Computed values

InBa₂SbTe₅ [Cmc2₁, orthorhombic] by r2SCAN+rVV10 → shear modulus 17.6 GPa, Young's modulus 45.0 GPa, Poisson ratio 0.28, density 5.84 g/cm³, hydrostatic bulk modulus 32.9 GPa, universal anisotropy index 0.54 [measured: InBa2SbTe5 (orthorhombic): density 6 g/cm³ (153 K, calculated from X-ray cell)]
GeVO₄ [I4̄, tetragonal] by r2SCAN+U → shear modulus 12.1 GPa, Young's modulus 29.8 GPa, Poisson ratio 0.24, density 2.91 g/cm³, hydrostatic bulk modulus 16.6 GPa, universal anisotropy index 1.2
ordered BaMg₀.₅Zn₁.₅Si₂ [P4̄m2, tetragonal] by r²SCAN → shear modulus 43.9 GPa, Young's modulus 106 GPa, Poisson ratio 0.21, density 4.72 g/cm³, hydrostatic bulk modulus 61.7 GPa, universal anisotropy index 0.25
Pd₂Mg₂Si₃ [C2/m, monoclinic] by r²SCAN → shear modulus 44.3 GPa, Young's modulus 118 GPa, Poisson ratio 0.33, density 5.17 g/cm³, hydrostatic bulk modulus 116 GPa, universal anisotropy index 1.0
La2O(CN2)2 [C2/c] by r²SCAN → shear modulus 39.0 GPa, Young's modulus 103 GPa, Poisson ratio 0.33, density 4.96 g/cm³, hydrostatic bulk modulus 98.2 GPa, universal anisotropy index 0.33
V3OF11 [Pc] by r2SCAN+U+rVV10 → shear modulus 21.5 GPa, Young's modulus 51.0 GPa, Poisson ratio 0.19, density 3.46 g/cm³, hydrostatic bulk modulus 24.9 GPa, universal anisotropy index 2.6
Co₂HfSiB [I4mm, tetragonal] by r²SCAN → shear modulus 144 GPa, Young's modulus 358 GPa, Poisson ratio 0.24, density 9.68 g/cm³, hydrostatic bulk modulus 230 GPa, universal anisotropy index 0.23
PtY₈Se₄S₃ [R3̄m, rhombohedral] by r²SCAN → shear modulus 46.9 GPa, Young's modulus 118 GPa, Poisson ratio 0.25, density 5.89 g/cm³, hydrostatic bulk modulus 79.9 GPa, universal anisotropy index 0.96
Zn₃Pd₂Zr₂ [C2/m, monoclinic] by r²SCAN → shear modulus 51.8 GPa, Young's modulus 138 GPa, Poisson ratio 0.33, density 8.37 g/cm³, hydrostatic bulk modulus 135 GPa, universal anisotropy index 0.27
MnFe₃Sb₂P₆O₂₄ [P1, triclinic] by r2SCAN+U → shear modulus 31.2 GPa, Young's modulus 78.0 GPa, Poisson ratio 0.25, density 3.64 g/cm³, hydrostatic bulk modulus 48.8 GPa, universal anisotropy index 1.2
C14H20N6O8S2Zn [P-1] by r2SCAN+rVV10 → shear modulus 7.6 GPa, Young's modulus 20.2 GPa, Poisson ratio 0.33, density 1.78 g/cm³, hydrostatic bulk modulus 14.0 GPa, universal anisotropy index 7.5
Sr3Cr2O6 [I4/mmm] by r2SCAN+U → shear modulus 69.8 GPa, Young's modulus 177 GPa, Poisson ratio 0.27, density 5.11 g/cm³, hydrostatic bulk modulus 125 GPa, universal anisotropy index 0.35